Simulation summary

[Ge(C<sub>6</sub>H<sub>4</sub>NO<sub>2</sub>)(OH)<sub>5</sub>]²⁻ dianion in the aqueous phase, octahedral, singlet, ligand bound by 1 carboxyl O; ligand, in any protonation state: picolinate; ωB97M-V/SMD//B3LYP-D4 with no outer waters; Wiberg bond index (WBI) for Ge–O(carboxyl): 0.24; Ge–OH Wiberg bond index (min): 0.58; max. WBI(Ge–OH): 0.62